First-principles data

Q: What does r2SCAN+SOC give for Sn5GeSi3C (Cm, no. 8) (P = 1.5 GPa)?
A: The N(E) within ~0.2 eV of EF is 0.045 states/eV per atom.

Task: estimate the DFT-PBEsol result for ordered Cd0.2Zn0.8Se0.4Te0.6 (R3m, no. 160) (uniaxial strain ε = +1% along [1-100]) (remark: without LO-TO splitting).
Answer: highest optical phonon frequency at Γ 222 cm^-1

Q: What does DFT-PBEsol give for Pb3Be2S5 (R-3m, no. 166) (remark: without LO-TO splitting)?
A: The highest optical phonon frequency at Γ is 360 cm^-1.

Task: estimate the DFT-PBEsol result for Ni2AuSn2 (P3m1, no. 156) (P = 3 GPa).
Answer: N(E) within ~0.2 eV of EF 0.396 states/eV per atom